Simulation summary

With r²SCAN, we obtain for gallium sesquisulfide (Ga2S3) [No. 44] (T = 300 K) a 50% thermal conductivity accumulation frequency at 100 nm grain size of 75 cm^-1 and a 90% thermal conductivity accumulation frequency at 100 nm grain size of 136 cm^-1.
Calculations on AgAl3As2Se2 [No. 115] (T = 300 K) with r²SCAN yield a phonon frequency at which cumulative κ_lat reaches 50% of the total of 81 cm^-1 and a phonon frequency at which cumulative κ_lat reaches 90% of the total of 334 cm^-1.
Calculations on electrons in LaCuOS [P4/nmm] with r²SCAN with spin–orbit coupling yield a Seebeck coefficient at 300 K and a carrier concentration of 1e+18 cm⁻³ of -478 uV/K, a Seebeck coefficient at 300 K and a carrier concentration of 1e+19 cm⁻³ of -283 uV/K, a Seebeck coefficient at 300 K and a carrier concentration of 1e+20 cm⁻³ of -112 uV/K and a Seebeck coefficient at 300 K and a carrier concentration of 1e+21 cm⁻³ of -21 uV/K.
With HSE, we obtain for La3AuGeS7 [No. 173] an ε_inf of 6.56, an index of refraction (n) of 2.56, a linear birefringence of 0.022, a normal-incidence reflectivity from ε_∞ of 0.192 and an electronic polarizability α_e of 43.5 Å³ per formula unit.